Computed values

Crystal, System, Theory, Remark, Result
In diffusing through the bulk of bcc Mo, -, RPBE, the same calculation in r2SCAN missed its lab check, "Arrhenius activation energy for diffusion, including any point-defect formation term 3.66 eV"
S diffusion along the coincidence interface of Rh(111) with TiN(001), "lattices matched 16:11 by surface cells, in-plane rotation 4.3°, TiN lattice strained to fit by 2.4% and -0.8%", DFT (r2SCAN), this method missed its lab check; an idealized interface, "activation energy for diffusion along [-101] (including any defect formation energy) 1.57 eV; activation energy for diffusion along [1-21] (including any defect formation energy) 1.57 eV; activation energy difference relative to bulk diffusion, along the easiest direction -0.60 eV; lowest grain-boundary diffusion activation energy relative to bulk, including the segregation energy -1.78 eV"
Mg grain-boundary diffusion in fcc Rh along the Σ5 (210)[001] symmetric tilt boundary, -, DFT (r2SCAN), this method missed its lab check, "activation energy for diffusion along [001] (including any defect formation energy) 2.28 eV; activation energy for diffusion along [1-20] (including any defect formation energy) 2.56 eV; activation energy difference relative to bulk diffusion, along the easiest direction -1.31 eV; lowest grain-boundary diffusion activation energy relative to bulk, including the segregation energy -1.74 eV"
Zn diffusing along the Ir(111)/TiN(111) CSL interface (Ti termination), "lattices matched 16:13 by surface cells, in-plane rotation 13.9°, TiN lattice strained to fit by 0.8% and 0.8%", DFT (PBEsol), "the same calculation in r2SCAN missed its lab check; an idealized interface; metastable, as the host can rebuild around the defect", "activation energy for diffusion along [-101] (including any defect formation energy) 4.12 eV; activation energy for diffusion along [1-21] (including any defect formation energy) 4.12 eV; activation energy difference relative to bulk diffusion, along the easiest direction -0.32 eV; lowest grain-boundary diffusion activation energy relative to bulk, including the segregation energy -0.50 eV"